DFT results

Task: estimate the SevenNet-0 (machine-learned potential) result for Cl at the F position (Cl<sub>F</sub>) (site 1 of 2) in Cd4 F6 O1 (P4<sub>2</sub>/nmc) (site fraction 1/24).
Answer: energy of substitution 2.22 eV

Task: estimate the hybrid DFT (HSE06) result for Zn substituting for Al in Rh3Ga2Al2 (R-3m) (1 in 8).
Answer: energy of substitution 1.28 eV

Task: estimate the hybrid DFT (HSE06) result for Sn at the Si position (Sn<sub>Si</sub>) (site 5 of 8) in C2 Ge1 Si4 (Cm) (site fraction 1/24).
Answer: energy of substitution 1.92 eV

Task: estimate the r²SCAN+D3(BJ)-ATM result for Pd at the Ru position (Pd<sub>Ru</sub>) in Ga2 La1 Ru2 (I4/mmm) (site fraction 1/10).
Answer: energy of substitution -1.51 eV

Task: estimate the DFT (PBEsol) result for Br at the Se position (Br<sub>Se</sub>) (site 1 of 2) in Al1 La5 Se8 (I-4) (site fraction 1/16).
Answer: energy of substitution 0.37 eV

Q: What does SevenNet-l3i5 (machine-learned potential) give for O substituting for N (site 1 of 3) in Hf2Zr4CN5 (Pmmm) (1 in 20)?
A: The energy of substitution is -1.22 eV.

Task: estimate the DFT (r2SCAN) result for Lu at the Ba position (Lu<sub>Ba</sub>) in 2H-barium nickel trioxide (P6<sub>3</sub>/mmc) (site fraction 1/6).
Answer: energy of substitution -0.53 eV

Q: What does r²SCAN+rVV10 give for Co at the Pd position (Co<sub>Pd</sub>) in Au3 Pd1 (P6<sub>3</sub>/mmc) (site fraction 1/6) (remark: doubtful)?
A: The energy of substitution is 0.74 eV.

Task: estimate the DFT (PBEsol) result for Li at the Na position (Li<sub>Na</sub>) in Al1 Na1 O6 Pb2 (R3) (site fraction 1/4).
Answer: energy of substitution -0.61 eV

Q: What does hybrid DFT (HSE06) give for Fe at the Cu position (Fe<sub>Cu</sub>) in Cu2 Hf3 Zn3 (P-62m) (site fraction 1/6) (remark: doubtful: it includes the strain energy of another functional's geometry)?
A: The energy of substitution is 0.40 eV.

Q: What does DFT (PBEsol) give for Ta at the Ti position (Ta<sub>Ti</sub>) (site 3 of 3) in Pt1 Si4 Ti3 (Pm) (site fraction 1/12)?
A: The energy of substitution is 0.73 eV.

Q: What does TPSS give for Hg at the In position (Hg<sub>In</sub>) in zinc blende indium monoantimonide (F-43m) (site fraction 1/16) (remark: doubtful: it includes the strain energy of another functional's geometry)?
A: The energy of substitution is 0.66 eV.

Task: estimate the rVV10 result for As at the Te position (As<sub>Te</sub>) (site 1 of 4) in S1 Te1 W1 (P1) (site fraction 1/8) (remark: doubtful: it relaxed to a cell whose proportions differ from the given one's by over 8%).
Answer: energy of substitution 0.35 eV

Task: estimate the DFT (r2SCAN) result for Ge at the Pt position (Ge<sub>Pt</sub>) in CaF2-type platinum dialuminide (site fraction 1/16) (remark: doubtful).
Answer: energy of substitution 2.06 eV

Task: estimate the DFT (r2SCAN) result for C at the N position (C<sub>N</sub>) (site 5 of 5) in Hf1 N5 Nb1 Zr3 (Cm) (site fraction 1/15) (remark: doubtful).
Answer: energy of substitution 1.02 eV

Q: What does DFT (PBEsol) give for Pt at the Zn position (Pt<sub>Zn</sub>) in Ba2 O3 Zn1 (C2/c) (site fraction 1/4)?
A: The energy of substitution is 3.20 eV.

Q: What does PET-OMAD-S (machine-learned potential) give for S at the As position (S<sub>As</sub>) in As2 In5 N2 P1 (Cm) (site fraction 1/6)?
A: The energy of substitution is -1.07 eV.

Q: What does hybrid DFT (HSE06) give for In at the Hf position (In<sub>Hf</sub>) (site 2 of 2) in Ba4 Hf3 S10 (I4/mmm) (site fraction 1/6) (remark: doubtful: it includes the strain energy of another functional's geometry)?
A: The energy of substitution is 5.22 eV.

Q: What does rVV10 give for Br substituting for As in zinc-blende GaAs (F-43m) (1 in 27) (remark: doubtful)?
A: The energy of substitution is 0.36 eV.

Task: estimate the DFT (r2SCAN) result for Ga substituting for Sb in Au3Sb2 (R-3m) (1 in 14).
Answer: energy of substitution -0.16 eV

Q: What does DFT (r2SCAN) give for As at the Te position (As<sub>Te</sub>) in Cd2 Hg1 Se2 Te1 (Imm2) (site fraction 1/5)?
A: The energy of substitution is 1.36 eV.

Q: What does SevenNet-0 (machine-learned potential) give for Au at the Ag position (Au<sub>Ag</sub>) (site 4 of 5) in Ag5 Al7 (Pm) (site fraction 1/10)?
A: The energy of substitution is -0.71 eV.

Q: What does DFT (r2SCAN) give for Mg at the Zn position (Mg<sub>Zn</sub>) in C1 Ni3 Zn1 (Pm-3m) (site fraction 1/8)?
A: The energy of substitution is -0.63 eV.

Task: estimate the PET-OMAD-S (machine-learned potential) result for Pb at the In position (Pb<sub>In</sub>) (6-fold site) in Bi3 In3 S8 (R-3m) (site fraction 1/6).
Answer: energy of substitution -0.14 eV

Task: estimate the DFT (LDA) result for P at the N position (P<sub>N</sub>) (next to 3 Ga and 3 In) in Ga1 In2 N6 Sc3 (P-3m1) (site fraction 1/18) (remark: doubtful: it includes the strain energy of another functional's geometry).
Answer: energy of substitution 1.50 eV

Q: What does hybrid DFT (HSE06) give for Se at the Te position (Se<sub>Te</sub>) in ordered KTe<sub>0.5</sub>S<sub>1.5</sub> (P2<sub>1</sub>/c) (site fraction 1/4) (remark: doubtful: it includes the strain energy of another functional's geometry)?
A: The energy of substitution is 0.59 eV.

Task: estimate the DFT (LDA) result for Sc at the Hf position (Sc<sub>Hf</sub>) in Co4 Hf1 V1 (F-43m) (site fraction 1/4) (remark: doubtful: it includes the strain energy of another functional's geometry).
Answer: energy of substitution 0.33 eV

Q: What does DFT (PBEsol) give for Ni at the Co position (Ni<sub>Co</sub>) in Co1 Fe3 P4 (Pm) (site fraction 1/4)?
A: The energy of substitution is 0.29 eV.

Task: estimate the DFT (r2SCAN) result for Sb at the Ge position (Sb<sub>Ge</sub>) (site 2 of 3) in Ca2 Ge4 Pd1 Pt3 (C222) (site fraction 1/12).
Answer: energy of substitution 0.42 eV

Task: estimate the PET-OMat-S (machine-learned potential) result for Al at the Fe position (Al<sub>Fe</sub>) in Fe1 Pt1 Sc2 (Fm-3m) (site fraction 1/8).
Answer: energy of substitution -0.68 eV

Task: estimate the hybrid DFT (HSE06) result for K at the Cs position (K<sub>Cs</sub>) in cesium fluoborate (Pnma) (site fraction 1/4) (remark: doubtful: it includes the strain energy of another functional's geometry).
Answer: energy of substitution 0.24 eV

Q: What does DFT (PBEsol) give for Hf substituting for Ta in TaMnRh6 (P4/mmm) (1 in 4)?
A: The energy of substitution is -0.34 eV.